Calculated properties

Crystal & Space group & Case & Theory & Remark & Result \\
\hline
hydroxylated hexagonal (wurtzite) ZnO(10$\bar{1}$0) with terminal OH at 3.0, bridging OH at 3.0 and H$_{2}$O at 3.0 per nm² & - & C atom (in C5H7O2; bonded to H and 2 C) of reacted acetylacetone (enol) (split into C5H7O2 (on Zn) and H (on O)), coverage 0.75 per nm² & r2SCAN on r2SCAN+rVV10 geometries & other products may be lower & ground-state Bader charge of C -0.02 e; Bader charge on C in the core-hole state, including the charge of the hole -1.27 e; Bader electrons gained by the adsorbate upon core-hole creation (overestimates the charge transfer) 0.14 \\
the reaction RuCp2* → Ru(cyclo[CCHCHCHCH])(Cp)* + H* on Ru(10-15) precovered with 8.9 NH per nm² & - & 1.69 nm² cell & rev-vdW-DF2 & - & C–H distance in the transition state, breaking bond 1.40 angstrom; transition-state imaginary-mode wavenumber with immobile slab atoms, sign dropped 561 cm^-1; Q$_{ads}$^TS (Bader, net) -0.24 e; E$_{ZPE}$(TS) − E$_{ZPE}$(IS) -0.18 eV \\
Ru substituting for Ti at the coincidence interface of C54 TiSi2(001) with bcc Ta(110) & - & one solute atom per 1.18 nm², matched at 6:15 surface cells, rotated by 10.7°, Ta strained by 1.6% and 0.2%, with a the shortest axis and c the longest & DFT-r2SCAN & this method missed its lab check; an idealized interface, with no sites tried inside the Ta; the conductor would break within itself first & ΔW$_{sep}$ per solute atom (Rice-Wang), solute on the TiSi$_{2}$ fracture surface, negative for embrittlement -0.25 eV; change in work of separation per unit area, solute on the TiSi$_{2}$ fracture surface -0.03 J/m2 \\
amorphous-phase InGaZnO$_{4}$ & - & one N2 molecule, at one cell's lowest site, centred 1.2 Å from the nearest atom of the undisturbed glass, closest contact N to O 2.57 Å, at rest & r2SCAN+rVV10 & a learned potential made the glass; bonds of the glass change & net AIM charge on the molecule -0.16 e; intramolecular bond length 1.119 angstrom; Δr$_{max}$ of the host atoms 1.45 angstrom; distortion energy of the glass matrix 0.36 eV; residual deformation energy of the host after guest removal 0.06 eV \\
beta-Ga$_{2}$O$_{3}$ & - & K$_\text{Ga}$ center, on the Ga site with 6 O neighbours at a mean 2.00 Å, net spin 0 μB at charge 0 and 1 μB at charge -1 & DD-r2SCAN & a lower electronic state was found; one charge is never the lowest (negative U); one vibration describes it poorly; the host also self-traps holes; such barriers missed their lab check, and real ones can be far lower & classical thermal barrier for hole capture from the 1D configuration-coordinate model, starting charge state -1 0.42 eV \\
amorphous W$_{36}$Si$_{14}$N$_{50}$ with one added W atom & - & relaxed from the largest voids, mean over sites & RPBE on r2SCAN geometries & not checked against measurements; a learned potential made the glass; an estimate, as the glass settled further at some sites & solution energy referenced to bulk W 0.94 eV \\
amorphous 5:1:6 indium-gallium-zinc oxide & - & Zn atom (bonded to 5 O; 2.94 Å from the defect) at an O vacancy (charge 0; the missing O was bonded to 4 Zn; nearest metals Zn at 1.5 Å, Zn at 1.6 Å, Zn at 1.7 Å, Zn at 2.9 Å and Zn at 3.2 Å) & DFT-r2SCAN & not checked against measurements; a learned potential made the glass; with the core hole its sign may differ & initial-state zinc 1s core-electron binding energy minus its mean value in the film without defects 0.12 eV; initial-state contribution to the Zn 1s binding energy shift, referenced to the same atom with no defect present 0.05 eV \\
C_i at the asymmetric Σ27 GB of fcc Ir, (1 $\bar{4}$ 1)/($\bar{1}$1 $\bar{4}$ 5), θ = 35.4° & - & site ranked 1 of 148 from the most stable by a learned potential, 1.06 solute atoms per nm² & PBEsol + Landauer transport & the same calculation in r2SCAN missed its lab check on pure metals' clean boundaries & solute-induced increase in specific grain boundary resistance 0.026 fΩ m²; RA product 0.637 fΩ m²; average reflection probability R for electrons incident from the (1 $\bar{4}$ 1) grain 57.0 %; average reflection probability R for electrons incident from the ($\bar{1}$1 $\bar{4}$ 5) grain 56.3 %; conductance per area from the Landauer formula 0.8892 ×10¹⁵ S/m² \\
HfZrO$_{4}$ & Pc, no. 7 & C$_\text{O}$ center, on the O site with 1 Hf + 2 Zr neighbours at a mean 2.11 Å, net spin 0 μB at charge 0 and 1 μB at charge -1, in a metastable form at charge -1 & r2SCAN + one-dimensional multiphonon theory with HSE06 coupling & one charge is never the lowest (negative U); a lower electronic state was found; one vibration describes it poorly; from an extrapolated curve; other routes probably dominate; such values missed their lab check badly, and real capture can be far faster & direct multiphonon electron capture cross-section at 300 K, charge state 0 4.5e-18 cm² \\
MoOCl$_{3}$ on Si/Mo(110) at an Si precoverage of 10.7 atoms/nm² & - & 1.12 nm² cell & rev-vdW-DF2 & this method missed its lab check on clean surfaces; the surface itself rearranges; an adsorbed state may be short-lived; it may split as it lands & change in E$_{ads}$ with respect to the pristine surface (positive = less strongly bound) 2.98 eV \\
gas-phase reaction TaBr$_{4}$F + HF → TaBr$_{3}$F$_{2}$ + HBr & - & - & transition-state theory with Eckart tunneling on ωB97M-V//ωB97X-D3(BJ) & this method missed its lab check on rates & common logarithm of the high-pressure limiting rate coefficient in cm³ molecule⁻¹ s⁻¹ at 100 °C -12.6; common logarithm of the high-pressure limiting rate coefficient in cm³ molecule⁻¹ s⁻¹ at 200 °C -12.6; common logarithm of the high-pressure limiting rate coefficient in cm³ molecule⁻¹ s⁻¹ at 300 °C -12.6; common logarithm of the high-pressure limiting rate coefficient in cm³ molecule⁻¹ s⁻¹ at 400 °C -12.6 \\
SiI$_{2}$N(C(CH$_{3}$)(NCH(CH$_{3}$)$_{2}$))(CH(CH$_{3}$)$_{2}$)* → SiIN(C(CH$_{3}$)(NCH(CH$_{3}$)$_{2}$))(CH(CH$_{3}$)$_{2}$)* + I* on the Co/Si-terminated CoSi(100) surface & - & - & r2SCAN+rVV10//rev-vdW-DF2 & the same calculation in rev-vdW-DF2 missed its lab check; close to its periodic image, so may depend on the cell's size; the slab's lower magnetic state isn't used & activation energy from the adsorbed reactant 0.17 eV \\
SiH$_{3}$CH$_{3}$* scission to SiH$_{2}$CH$_{3}$* + H* over Ni-terminated δ-phase Ni$_{2}$Si (100) (lattice axes b < a < c) carrying 7.6 preadsorbed CH$_{3}$ per nm² & - & 1.05 nm² cell & optB88-vdW//rev-vdW-DF2 & not checked against measurements; the surface itself rearranges; the layer rearranges into a higher form than its reference, and a lower one may exist; the search may have missed a lower arrangement of the layer & reaction energy relative to isolated adsorbed species, without coadsorbate interactions 0.19 eV \\
gas-phase dissociative ionization e⁻ + La(OH)(OiPr)2 → La(OiPr)2 + OH⁺ + 2 e⁻ & - & - & r2SCAN-D4//ωB97X-D3(BJ) & not checked against measurements & thermochemical threshold E$_{th}$(0 K) 17.93 eV \\
atomic Cl adsorbed on Si-terminated tetragonal WSi2(112) precovered with 12.9 O per nm² & - & 1.24 nm² cell & rev-vdW-DF2 & the surface itself rearranges; may include a further rebuilding of the surface & smallest bond length between Cl of the adsorbate and Si of the surface 2.03 angstrom \\
cubic diamond (C) & - & (v$_\text{C}$–Mg$_\text{C}$) defect complex, net spin 3 μB at charge -1 and 2 μB at charge -2 & DFT-HSE06 & the spin is unsure; such energies were too low in their lab check & classical (Franck-Condon) emission energy for radiative electron capture at charge -1 2.11 eV; vertical photoionisation energy for electron release from charge state -2 2.32 eV; photon energy of vertical emission on hole capture at charge -2, if radiative 2.97 eV; E$_{opt}$ (vertical), hole photoionization to the valence band from charge -1 3.19 eV \\
rocksalt MgO & - & (Sc$_\text{Mg}$–Li$_\text{Mg}$) defect complex, charge 0 & DFT-r2SCAN & - & net Bader charge of one magnesium atom located 4.3 Å from the centre of the defect 1.67 e \\
amorphous In2O3 & - & O atom (neighbours In at 2.06 Å (which has 5 O), In at 2.08 Å (5 O), In at 2.08 Å (5 O); 2.52 Å from the defect) at an O vacancy (charge +2; the missing O was bonded to 4 In; nearest metals In at 2.4 Å, In at 2.4 Å, In at 2.4 Å, In at 2.5 Å and In at 3.1 Å) & r2SCAN with a full core hole & such values missed their lab check; a learned potential made the glass & O K-edge XANES onset shift (same atom, with defect minus without) -0.25 eV; E$_{centroid}$(with defect) − E$_{centroid}$(without defect) for the same atom's O K-edge absorption 0.31 eV \\
MoS$_{2}$ & - & S recoil, 2H polytype, bonded to 3 Mo, 150-atom cell at 0 K, at r2SCAN+rVV10's lattice, kicked along [-1 0.04 0.96 0.42], 4° from pointing at a bonded neighbour, on a line that passes 0.2 Å from the Mo atom 2.4 Å ahead, one trajectory after a recoil of 24.8 eV & DFT-r2SCAN & not checked against measurements & trajectory's peak potential energy above that of the defect-free crystal 19.99 eV \\
Ti$_{2}$N & P4$_{2}$/mnm, no. 136 & diffusion of interstitial iodine & RPBE on rescaled r2SCAN geometries & not checked against measurements; the lowest interstitial has a host atom off its site, which may take a high barrier to reach; in the undisturbed crystal it would dissolve less, bind to vacancies more strongly and perhaps move faster; the small cell strains the interstitial, raising its energy; the small cell strains the saddle, raising its energy; reaching this path from the most stable site may cost more & migration energy for three-dimensional diffusion excluding zero-point energy 1.89 eV; 3D diffusion barrier with r2SCAN zero-point correction 1.88 eV \\
amorphous 2:1:1 indium-gallium-zinc oxide & - & O atom (neighbours In at 2.02 Å (which has 5 O), In at 2.06 Å (6 O), In at 2.12 Å (6 O)), defect-free, quenched sample 6, 1 eV broadening, energy scale calibrated to ZnO's measured peak & LAK with a full core hole on r2SCAN geometries & not checked against measurements; a learned potential made the glass & O K-edge XAS peak cross-section (1st of 3 peaks) 0.86 Mb; cross section at the 2nd of 3 maxima in the O K-edge NEXAFS 0.86 Mb; O K-edge absorption cross section at the 3rd of 3 peaks 0.44 Mb \\
gaseous Cu(SiHCl2)(acac) & - & acac: acetylacetonate & ωB97M-V//ωB97X-D3(BJ) & - & ground-state multiplicity 2 \\
aqueous cleavage of the Sn-O bond of Sn(OH)3-OGa(OH)2(H2O) (a cluster model of an oxide of In, Ga, Zn or Sn, such as IGZO or ITO) by water & - & 3 further explicit waters, in pure water, hydrolysis & r2SCAN-D4/SMD//B3LYP-D4 & this method missed its lab check; the metal has fewer neighbors than in many solids, so may react far more easily than its film; the metal may hold too few waters; ωB97M-V's barriers on metals are below measured ones; forms with a further bridge, which can be much lower, were left out & Gibbs energy of activation at 25 °C taken as the largest increase from the reactants or any preceding minimum 53.2 kJ mol⁻¹; log10 of the Eyring rate constant per bond (s⁻¹) in pure water at 25 °C 3.5 \\
(11$\bar{2}$8) twin GB in TaN (WC prototype) & - & - & LAK + Landauer transport & the same calculation in r2SCAN missed its lab check on pure metals' clean boundaries; sensitive to the cell, as the crystal has few channels & RA product 73.8 fΩ m²; mean electron reflectivity 58.1 %; conductance per area from the Landauer formula 0.007861 ×10¹⁵ S/m² \\
RuTi & Pm$\bar{3}$m, no. 221 & vacancy-mediated silicon diffusion, on Ti's site, paired with a vacancy of Ti & RPBE on r2SCAN geometries & the same calculation in r2SCAN missed its lab check; an upper bound & activation energy of diffusion at a fixed vacancy concentration 2.53 eV \\
La,Gd-codoped polar orthorhombic (Pca2_1) Hf$_{0.5}$Zr$_{0.5}$O$_{2}$ with La on 6.25% and Gd on 6.25% of the cation sites and compensating vacancies on 3.12% of the O sites & - & stress-free, one quasi-random Hf14Zr14La2Gd2O62 cell & HSE06 on r2SCAN+rVV10 geometries & not checked against measurements; 4f levels left out & calculated band gap (counting any defect levels) 5.32 eV \\
isolated Mn adatom at a close-packed step edge of Ni(100) & - & - & r2SCAN+rVV10 & this method missed its lab check on metal adatoms & E$_{ads}$(step foot) relative to the gas-phase atom (negative = exothermic) -4.210 eV \\
rutile (TiO$_{2}$) & - & Co$_\text{Ti}$ center, charge 0, spin 1/2, about C1 symmetry, nucleus: O with 1 Co at 1.85 Å and 2 Ti at 1.96 to 2.06 Å, 1.85 Å from the atom with the most spin & r2SCAN on HSE06 geometries & a lower, rearranged state exists & eQV_zz/h at the ¹⁷O nucleus -5.28 MHz; Voronoi spin population of the atom 0.075 electrons \\
amorphous Si$_{3}$N$_{4}$ with one added Cr atom & - & charge 0, mean over cells' lowest sites & DFT-r2SCAN & a learned potential made the glass; the guest binds to a flaw of the glass in some cells & atoms-in-molecules (AIM) charge on Cr 1.31 e; N↑ − N↓ 4 μ_B \\
ligand-exchange pathway from ScBr$_{3}$ + Ga(CH$_{3}$)$_{3}$ to Sc(CH$_{3}$)Br$_{2}$ + Ga(CH$_{3}$)$_{2}$Br in the gas phase & - & - & collision-limit rate theory on ωB97M-V//ωB97X-D3(BJ) & not checked against measurements; no saddle was found, and the real rate may be far lower & log10 rate constant (upper bound, cm3 molecule-1 s-1, 100 °C, high-P limit) -15.8; log10 rate constant (upper bound, cm3 molecule-1 s-1, 200 °C, high-P limit) -14.1; log10 rate constant (upper bound, cm3 molecule-1 s-1, 300 °C, high-P limit) -13.0; log10 rate constant (upper bound, cm3 molecule-1 s-1, 400 °C, high-P limit) -12.2 \\
Al$_{5}$W & P6$_{3}$22, no. 182 & (v$_\text{Al}$–N$_\text{i}$) defect complex, vacancy on the 2b Al site, in a hole beside the vacant site & RPBE + defect scattering theory & not checked against measurements; only the initial slope, as a whole at.% may add far less; probably only metastable against splitting into two defects & direction-averaged residual resistivity per atomic percent in the dilute limit 42.0 μΩ cm per at.% \\
an O vacancy with added H near the interface of amorphous HfO2 on amorphous Al2O3 & - & 1.9 Å into the amorphous HfO2 from interface 1 & DFT-HSE06 & one site in one model; this method missed its lab check & Fermi contact coupling of 177Hf at the atom carrying the most spin, charge state 0 215.7 MHz \\